DFT results

* scheelite-type SrMoO4 (I41/a): r2SCAN+D3 (remark: of the electrons alone, at long wavelengths) refractive index (RI) 1.87, birefringence 0.00265; vs observed: refractive index 1.94 (scheelite, single crystal)